First-principles data

## monoclinic RbCuH2O2 [C2]
MACE-MPA-0+D3(BJ) (machine-learned potential) results
atomic volume: 16.0 Å³/atom